Calculated properties

Within RPBE ΔSCF on r2SCAN+rVV10 geometries, a surface Mo atom (bonded to 2 O and 10 Mo, and to N of the adsorbate; 1.0 Å below the adsorbate-free surface's top heavy atom) beside reacted Hf(NMe2)4 (split into C6H18HfN3 (on Mo and O) and C2H6N (on Mo)) on Mo(110), with half a layer of O in threefold hollows (2×1) (coverage 0.89 per nm²) (remark: its lab check passed, but had no case like this; other products may be lower) is found to have a Mo 3d5/2 core-level binding energy relative to E_F (calibrated against one experimental peak) of 228.36 eV and a Mo 3d5/2 BE shift from the substrate signal of 0.46 eV.